First-principles data

Compound & Space group & Case & Functional & Remark & Result \\
\hline
HgC2Se2 & Pc & - & RPBE & doubtful & electron effective mass 0.80 m_e \\
TiSiO4 & P63 & at 12 GPa & rigid-ion Morse (force field) & - & average volume per atom 15.4 Å³/atom \\